When an O atom (bonded to 2 In and 1 Ga; to 2 In, 1 Ga and 1 Zn without the defect; 2.93 Å from the defect) at an O vacancy (charge +2; the missing O was bonded to 2 In, 1 Ga and 1 Zn; nearest metals Ga at 2.1 Å, In at 2.2 Å, In at 2.7 Å, Zn at 2.9 Å and Ga at 3.1 Å) in underdense amorphous InGaZnO₄ of density 4.75 g/cm³ is calculated with LAK on r²SCAN geometries (remark: such values missed their lab check; a learned potential made the glass; includes a lasting rearrangement of the glass), the quadrupole coupling C_Q of ¹⁷O is 3.86 MHz.

We ran r²SCAN with semicore states on an O atom (bonded to 3 In and 1 Ga at 1.99 to 2.24 Å) in In-Ga-Zn oxide (amorphous, 3:1:1 metal atomic ratio) (no defects, quench #4) (remark: such values missed their lab check; a learned potential made the glass) and found that its quadrupole coupling C_Q of ¹⁷O is -1.34 MHz.

When an O atom (bonded to 3 In and 1 Ga; 2.45 Å from the defect) at interstitial H (charge +1; as a hydroxyl; nearest metals Zn at 2.5 Å, Ga at 2.5 Å, In at 2.6 Å, Ga at 2.7 Å and In at 2.8 Å) in In-Ga-Zn oxide (amorphous, 2:1:1 metal atomic ratio) is calculated with LAK on r²SCAN geometries (remark: such values missed their lab check; a learned potential made the glass), the quadrupole coupling C_Q of ¹⁷O is -2.47 MHz.

We ran DFT-r2SCAN on an O atom (bonded to 2 In and 2 Zn at 1.95 to 2.37 Å) in In-Ga-Zn oxide (amorphous, 1:1:2 metal atomic ratio) (no defects, quench #4) (remark: such values missed their lab check; a learned potential made the glass; the sign means little, as η is near 1) and found that its quadrupole coupling C_Q of ¹⁷O is -1.94 MHz and its field-gradient asymmetry η is 0.96.

We ran DFT-r2SCAN on an O atom (neighbours Zn at 1.94 Å (which has 3 O), In at 2.09 Å (6 O), In at 2.16 Å (6 O); 3.1 Å from the defect) at an O vacancy (charge 0; the missing O was bonded to 1 In, 1 Ga and 1 Zn; nearest metals Zn at 1.5 Å, Ga at 1.7 Å, In at 2.7 Å, Zn at 3.2 Å and Zn at 3.4 Å) in In-Ga-Zn oxide (amorphous, 5:1:6 metal atomic ratio) (remark: such values missed their lab check; a learned potential made the glass; it may ionize in a larger cell) and found that its quadrupole coupling C_Q of ¹⁷O is 4.00 MHz and its field-gradient asymmetry η is 0.51.

We ran DFT-r2SCAN on an O atom (bonded to 3 In and 1 Ga at 1.88 to 2.50 Å) in amorphous InGaO_x (In/Ga = 2/1) (no defects, quench #2) (remark: such values missed their lab check; a learned potential made the glass) and found that its quadrupole coupling C_Q of ¹⁷O is -1.65 MHz and its field-gradient asymmetry η is 0.69.

We ran HSE06 on r²SCAN geometries on an O atom (bonded to 4 In; 3.47 Å from the defect) at interstitial H (charge -1; as H on metal; nearest metals In at 1.9 Å, In at 1.9 Å, Zn at 2.7 Å, In at 3.2 Å and In at 3.3 Å) in amorphous In-Ga-Zn oxide (In:Ga:Zn = 3:2:1) (remark: such values missed their lab check; a learned potential made the glass; usually not the lowest form at this charge) and found that its quadrupole coupling C_Q of ¹⁷O is -2.26 MHz.

When an O atom (bonded to 3 Ga at 1.81 to 1.97 Å) in Ga₂O₃ in the amorphous phase (no defects, quench #3) is calculated with HSE06 on r²SCAN geometries (remark: such values missed their lab check; a learned potential made the glass), the quadrupole coupling C_Q of ¹⁷O is 5.52 MHz.

When an O atom (bonded to 1 Ga and 3 Zn at 1.86 to 2.15 Å) in amorphous In-Ga-Zn oxide (In:Ga:Zn = 4:2:3) (defect-free, quenched sample 4) is calculated with DFT-r2SCAN (remark: such values missed their lab check; a learned potential made the glass; the sign means little, as η is near 1), the quadrupole coupling C_Q of ¹⁷O is 2.09 MHz and the field-gradient asymmetry η is 0.99.

We ran DFT-r2SCAN on an O atom (bonded to 1 In, 1 Ga and 1 Zn at 1.82 to 2.10 Å) in In-Ga-Zn oxide (amorphous, 2:1:2 metal atomic ratio) (no defects, quench #1) (remark: such values missed their lab check; a learned potential made the glass) and found that its quadrupole coupling C_Q of ¹⁷O is 4.00 MHz and its field-gradient asymmetry η is 0.63.

We ran DFT-r2SCAN on an O atom (bonded to 1 In and 2 Zn; 3.47 Å from the defect) at interstitial H (charge +1; as a hydroxyl; nearest metals Zn at 2.4 Å, Zn at 2.4 Å, Zn at 2.5 Å, Zn at 2.7 Å and Zn at 2.8 Å) in In-Ga-Zn oxide (amorphous, 1:1:4 metal atomic ratio) (remark: such values missed their lab check; a learned potential made the glass) and found that its quadrupole coupling C_Q of ¹⁷O is 3.79 MHz and its field-gradient asymmetry η is 0.70.

We ran LAK on r²SCAN geometries on an O atom (bonded to 1 In and 2 Ga at 1.86 to 2.14 Å) in amorphous In-Ga oxide (In:Ga = 1:5) (defect-free, quenched sample 2) (remark: such values missed their lab check; a learned potential made the glass; the sign means little, as η is near 1) and found that its quadrupole coupling C_Q of ¹⁷O is 5.19 MHz.

We ran DFT-r2SCAN on an O atom (bonded to 1 In and 3 Zn; 2.77 Å from the defect) at an O vacancy holding one H (charge -1; as H on metal; the missing O was bonded to 1 In and 3 Zn; nearest metals Zn at 1.5 Å, Zn at 1.7 Å, Zn at 1.8 Å, Zn at 2.6 Å and Zn at 2.9 Å) in amorphous InZnO_x (In/Zn = 1/3) (remark: such values missed their lab check; a learned potential made the glass; metals trap two of the electrons, and in HSE06 such forms are almost never as stable as charge +1) and found that its quadrupole coupling C_Q of ¹⁷O is 3.01 MHz and its field-gradient asymmetry η is 0.20.

We ran DFT-r2SCAN on an O atom (bonded to 1 In and 3 Zn; to 1 In and 4 Zn without the defect; 3.95 Å from the defect) at interstitial H (charge +1; as a hydroxyl; nearest metals Zn at 2.4 Å, In at 2.5 Å, Zn at 2.6 Å, In at 2.7 Å and Zn at 2.7 Å) in amorphous InZnO_x (In/Zn = 1/1) (remark: such values missed their lab check; a learned potential made the glass; includes a lasting rearrangement of the glass) and found that its quadrupole coupling C_Q of ¹⁷O is 1.28 MHz and its field-gradient asymmetry η is 0.39.

When an O atom (bonded to 2 In and 1 Ga; 3.20 Å from the defect) at interstitial H (charge +1; as a hydroxyl; nearest metals Ga at 2.4 Å, Zn at 2.5 Å, Zn at 2.6 Å, Zn at 3.1 Å and Ga at 3.2 Å) in In-Ga-Zn oxide (amorphous, 5:1:3 metal atomic ratio) is calculated with HSE06 on r²SCAN geometries (remark: such values missed their lab check; a learned potential made the glass; includes a lasting rearrangement of the glass), the quadrupole coupling C_Q of ¹⁷O is 4.98 MHz.

We ran LAK on r²SCAN geometries on an O atom (bonded to 1 In, 1 Ga and 1 Zn; 2.08 Å from the defect) at an O vacancy holding two H (charge +2; as one H on metal and a hydroxyl; the missing O was bonded to 2 In, 1 Ga and 1 Zn; nearest metals Ga at 1.8 Å, In at 2.2 Å, Zn at 2.5 Å, In at 2.5 Å and In at 3.6 Å) in In-Ga-Zn oxide (amorphous, 2:3:1 metal atomic ratio) (remark: such values missed their lab check; a learned potential made the glass) and found that its quadrupole coupling C_Q of ¹⁷O is 4.11 MHz.

When an O atom (bonded to 2 In, 1 Ga and 1 Zn; 2.36 Å from the defect) at interstitial H (charge +1; as a hydroxyl; nearest metals Zn at 2.3 Å, In at 2.5 Å, Zn at 2.6 Å, In at 2.6 Å and In at 2.8 Å) in In-Ga-Zn oxide (amorphous, 2:2:1 metal atomic ratio) is calculated with DFT-r2SCAN (remark: such values missed their lab check; a learned potential made the glass), the quadrupole coupling C_Q of ¹⁷O is 1.42 MHz and the field-gradient asymmetry η is 0.49.

When an O atom (bonded to 3 In and 1 Ga at 2.04 to 2.22 Å) in In-Ga-Zn oxide (amorphous, 3:1:2 metal atomic ratio) (no defects, quench #3) is calculated with r²SCAN with semicore states (remark: such values missed their lab check; a learned potential made the glass), the quadrupole coupling C_Q of ¹⁷O is -2.27 MHz.

We ran HSE06 on r²SCAN geometries on an O atom (bonded to 2 In and 2 Ga; 2.91 Å from the defect) at interstitial H (charge -1; as a hydroxyl; nearest metals Ga at 2.4 Å, Ga at 2.4 Å, Ga at 2.6 Å, In at 2.9 Å and In at 3.1 Å) in amorphous InGaO_x (In/Ga = 1/1) (remark: such values missed their lab check; a learned potential made the glass; it may ionize in a larger cell; metals trap two of the electrons, and in HSE06 such forms are almost never as stable as charge +1; includes a lasting rearrangement of the glass) and found that its quadrupole coupling C_Q of ¹⁷O is 2.97 MHz.

When an O atom (bonded to 2 In and 1 Ga at 1.84 to 2.18 Å) in In-Ga-Zn oxide (amorphous, 4:1:1 metal atomic ratio) (no defects, quench #3) is calculated with DFT-r2SCAN (remark: such values missed their lab check; a learned potential made the glass), the quadrupole coupling C_Q of ¹⁷O is 6.26 MHz and the field-gradient asymmetry η is 0.36.

We ran r²SCAN with semicore states on an O atom (bonded to 1 In, 2 Ga and 1 Zn at 1.87 to 2.42 Å) in In-Ga-Zn oxide (amorphous, 1:3:6 metal atomic ratio) (no defects, quench #4) (remark: such values missed their lab check; a learned potential made the glass) and found that its quadrupole coupling C_Q of ¹⁷O is 2.47 MHz.

When an O atom (bonded to 2 Ga; to 1 In and 2 Ga without the defect; 2.47 Å from the defect) at an O vacancy (charge 0; the missing O was bonded to 1 In and 2 Ga; nearest metals Ga at 2.0 Å, In at 2.0 Å, Ga at 2.7 Å, Ga at 3.2 Å and In at 3.5 Å) in amorphous InGaO_x (In/Ga = 3/1) is calculated with LAK on r²SCAN geometries (remark: such values missed their lab check; a learned potential made the glass), the quadrupole coupling C_Q of ¹⁷O is -4.30 MHz.

We ran DFT-r2SCAN on an O atom (bonded to 1 Ga and 2 Zn at 1.83 to 1.97 Å) in amorphous GaZnO_x (Ga/Zn = 1/1) (no defects, quench #2) (remark: such values missed their lab check; a learned potential made the glass) and found that its quadrupole coupling C_Q of ¹⁷O is 4.43 MHz and its field-gradient asymmetry η is 0.85.

When an O atom (bonded to 1 In and 2 Ga; 2.91 Å from the defect) at an O vacancy holding two H (charge +2; as one H on metal and a hydroxyl; the missing O was bonded to 2 Ga and 1 Zn; nearest metals Ga at 1.9 Å, Ga at 2.0 Å, Zn at 2.9 Å, Ga at 3.3 Å and Ga at 3.3 Å) in In-Ga-Zn oxide (amorphous, 1:3:2 metal atomic ratio) is calculated with HSE06 on r²SCAN geometries (remark: such values missed their lab check; a learned potential made the glass), the quadrupole coupling C_Q of ¹⁷O is 5.79 MHz.